Formula & Symmetry & Case & Method & Result \\
\hline
rhombohedral tantalum(IV) sulfide (TaS2) & R3m, rhombohedral & - & r²SCAN+rVV10 & lattice constant a 6.691 Å; lattice constant c 35.94 Å \\
rhombohedral SrLaAsSe & R3m, rhombohedral & Br at the Se position, substitution level 1/7 & r2SCAN meta-GGA & lattice constant a 4.418 Å; lattice constant c 21.70 Å; mean distance from the doped site to its 6 nearest neighbours 3.275 Å; change in volume per atom -0.087 % \\
keatite (SiO2) & P43212 & Ag substituting for Si (site 1 of 2), 1 in 12 & DFT (PBEsol) & lattice constant a 7.303 Å; lattice constant c 9.052 Å; mean distance from the doped site to its 4 nearest neighbours 1.969 Å; change in volume per atom -6.311 % \\
monoclinic BaBiO3 & C2/m & Ti substituting for Bi (site 2 of 2), 1 in 6 & r2SCAN meta-GGA & lattice constant a 10.54 Å; lattice constant b 6.081 Å; lattice constant c 6.108 Å; mean distance from the doped site to its 6 nearest neighbours 2.015 Å; change in volume per atom -3.468 % \\
SrCa4Ag2 & P21/m & - & r2SCAN meta-GGA & lattice constant a 8.418 Å; lattice constant b 6.901 Å; lattice constant c 8.970 Å; density 3.190 g/cm³; mean distance to the nearest neighbour 3.148 Å; β of the conventional cell 112.1 ° \\
NbV2Ga2 & C2/m & - & r2SCAN meta-GGA & lattice constant a 9.013 Å; lattice constant b 3.400 Å; lattice constant c 6.581 Å; density 7.462 g/cm³; mean distance to the nearest neighbour 2.641 Å; β of the conventional cell 132.5 ° \\
orthorhombic BaUSi2O8 & Cmcm, orthorhombic & Ga at the Si position, substitution level 1/4 & DFT (PBEsol) & lattice constant a 5.636 Å; lattice constant b 16.96 Å; lattice constant c 7.736 Å; mean distance from the doped site to its 4 nearest neighbours 1.819 Å; change in volume per atom 2.941 % \\
τ-boride Co20Al3B6 & - & O at the B position, substitution level 1/6 & r2SCAN meta-GGA & lattice constant a 10.45 Å; mean distance from the doped site to its 8 nearest neighbours 2.102 Å; change in volume per atom 1.377 % \\
TaSi2 & P3112 & V substituting for Ta, 1 in 9 & r2SCAN meta-GGA & lattice constant a 4.755 Å; lattice constant c 6.538 Å; mean distance from the doped site to its 10 nearest neighbours 2.643 Å; change in volume per atom -1.300 % \\
tetragonal AuCu2GeTe4 & I-42m, tetragonal & - & r2SCAN meta-GGA & lattice constant a 6.061 Å; lattice constant c 11.95 Å \\
trigonal Sr2Ni3 & P-3m1, trigonal & - & r2SCAN meta-GGA & lattice constant a 4.073 Å; lattice constant c 8.696 Å; density 4.670 g/cm³; mean distance to the nearest neighbour 2.520 Å; shortest distance between two atoms 2.374 Å \\
hexagonal Au3Ag2In3 & P63/mcm, hexagonal & Zn at the Ag position, substitution level 1/8 & r2SCAN meta-GGA & lattice constant a 8.083 Å; lattice constant c 5.766 Å; mean distance from the doped site to its 14 nearest neighbours 3.052 Å; change in volume per atom -0.751 % \\
tetragonal Ni4AuGa3 & P4/mmm, tetragonal & - & r2SCAN meta-GGA & lattice constant a 3.934 Å; lattice constant c 6.430 Å \\
D022 vanadium trialuminide & - & Pt at the Al position (site 1 of 2), substitution level 1/27 & r2SCAN meta-GGA & lattice constant a 3.754 Å; lattice constant c 8.217 Å; mean distance from the doped site to its 12 nearest neighbours 2.734 Å; change in volume per atom 0.242 % \\
tetragonal InGa4P2As3 & I-4m2, tetragonal & Al at the Ga position (next to 4 As), substitution level 1/20 & r2SCAN meta-GGA & lattice constant a 4.004 Å; lattice constant c 28.45 Å; mean distance from the doped site to its 4 nearest neighbours 2.453 Å; change in volume per atom 0.035 % \\
tetragonal FeCo2 & P4/mmm, tetragonal & - & r2SCAN meta-GGA & lattice constant a 2.823 Å; lattice constant c 8.480 Å \\